First-principles data

| compound | case | method | remark | result |
|---|---|---|---|---|
| reduced-density amorphous InGaZnO4 (ρ = 5.53 g cm⁻³) | O atom (bonded to 3 In and 1 Zn; 3.58 Å from the defect) at an O vacancy (charge +2; the missing O was bonded to 2 In and 1 Zn; nearest metals Zn at 2.8 Å, In at 2.9 Å, Zn at 3.2 Å, In at 3.3 Å and Ga at 3.6 Å) | HSE06 on r²SCAN geometries | such values missed their lab check; a learned potential made the glass; the sign means little, as η is near 1 | C_Q(¹⁷O) -1.91 MHz |
| amorphous phase of In-Ga-Zn-O with 4:1:1 cation stoichiometry | O atom (bonded to 4 In; 2.82 Å from the defect) at an O vacancy holding two H (charge 0; as two H on metals; the missing O was bonded to 3 In and 1 Zn; nearest metals In at 2.1 Å, In at 2.1 Å, In at 2.1 Å, In at 3.3 Å and In at 3.8 Å) | LAK on r²SCAN geometries | such values missed their lab check; a learned potential made the glass; includes a lasting rearrangement of the glass; the sign means little, as η is near 1 | C_Q(¹⁷O) -1.89 MHz |
| amorphous phase of In-Ga-Zn-O with 1:2:1 cation stoichiometry | O atom (bonded to 1 In and 2 Ga; 3.28 Å from the defect) at interstitial H (charge +1; as a hydroxyl; nearest metals Ga at 2.4 Å, Ga at 2.4 Å, Zn at 2.4 Å, Ga at 2.7 Å and Zn at 2.9 Å) | r2SCAN | such values missed their lab check; a learned potential made the glass | C_Q(¹⁷O) 5.60 MHz; quadrupolar asymmetry 0.53 |
| amorphous oxide of In and Ga in the atomic ratio 1:1 | O atom (bonded to 2 In and 1 Ga at 1.85 to 2.13 Å), undefected host, quenched structure no. 2 | HSE06 on r²SCAN geometries | such values missed their lab check; a learned potential made the glass | C_Q(¹⁷O) 5.65 MHz |
| amorphous phase of In-Ga-Zn-O with 10:1:1 cation stoichiometry | O atom (bonded to 3 In and 1 Ga; 3.38 Å from the defect) at interstitial H (charge -1; as a hydroxyl; nearest metals In at 2.6 Å, Ga at 2.7 Å, In at 2.7 Å, In at 3.1 Å and Zn at 3.2 Å) | LAK on r²SCAN geometries | such values missed their lab check; a learned potential made the glass; metals trap two of the electrons, and in HSE06 such forms are almost never as stable as charge +1; includes a lasting rearrangement of the glass; the sign means little, as η is near 1 | C_Q(¹⁷O) -2.06 MHz |
| amorphous oxide of In and Zn in the atomic ratio 5:1 | O atom (bonded to 4 In; 3.67 Å from the defect) at interstitial H (charge -1; as a hydroxyl; nearest metals In at 2.5 Å, In at 2.6 Å, In at 2.6 Å, In at 2.7 Å and In at 3.0 Å) | LAK on r²SCAN geometries | such values missed their lab check; a learned potential made the glass; it may ionize in a larger cell; metals trap two of the electrons, and in HSE06 such forms are almost never as stable as charge +1; includes a lasting rearrangement of the glass | C_Q(¹⁷O) -2.02 MHz |
| amorphous phase of In-Ga-Zn-O with 3:1:1 cation stoichiometry | O atom (bonded to 2 In and 1 Ga; 2.65 Å from the defect) at interstitial H (charge -1; as H on metal; nearest metals Ga at 1.7 Å, In at 1.8 Å, Zn at 2.7 Å, In at 3.2 Å and In at 3.3 Å) | r2SCAN | such values missed their lab check; a learned potential made the glass; usually not the lowest form at this charge | C_Q(¹⁷O) 2.87 MHz; quadrupolar asymmetry 0.62 |
| amorphous oxide of In and Zn in the atomic ratio 1:3 | O atom (bonded to 4 In; 3.81 Å from the defect) at an O vacancy (charge 0; the missing O was bonded to 2 In and 2 Zn; nearest metals Zn at 1.6 Å, Zn at 1.8 Å, In at 1.9 Å, In at 2.8 Å and Zn at 2.9 Å) | HSE06 on r²SCAN geometries | such values missed their lab check; a learned potential made the glass | C_Q(¹⁷O) 3.79 MHz |